Computed values

According to r2SCAN meta-GGA, rubidium dodecahydro-closo-dodecaborate (space group Fm-3, No. 202) has a nearest-neighbour B–H distance of 1.20 Å and a nearest-neighbour Rb–H distance of 2.98 Å.
At the r2SCAN+rVV10 level, GeSi2Te3Y6 (space group C2/m, No. 12) shows a nearest-neighbour Y–Ge distance of 2.89 Å, a nearest-neighbour Y–Si distance of 2.89 Å and a nearest-neighbour Y–Te distance of 3.14 Å.
According to r2SCAN meta-GGA, HO2Tl (space group Pmn2_1, No. 31) has a nearest-neighbour O–H distance of 1.01 Å and a nearest-neighbour Tl–O distance of 2.21 Å.
At the r2SCAN+U level, FeRhSbO6 (space group P-31c) shows a nearest-neighbour Rh–O distance of 1.99 Å, a nearest-neighbour Sb–O distance of 1.99 Å and a nearest-neighbour Fe–O distance of 2.06 Å.
At the r2SCAN meta-GGA level, CaAu2Ga (space group R-3m) shows a nearest-neighbour Au–Ga distance of 2.68 Å and a nearest-neighbour Ca–Au distance of 3.12 Å.
At the r2SCAN meta-GGA level, Ti3In3Al2 (space group P-62m) shows a nearest-neighbour Ti–Al distance of 2.75 Å and a nearest-neighbour In–Al distance of 2.88 Å.
At the r2SCAN meta-GGA level, Ca2NpO5 (space group Cmcm) shows a nearest-neighbour Np–O distance of 1.97 Å and a nearest-neighbour Ca–O distance of 2.27 Å.
According to r2SCAN meta-GGA, Li2TcF6 (space group P42/mnm) has a nearest-neighbour Tc–F distance of 1.94 Å and a nearest-neighbour Li–F distance of 1.99 Å.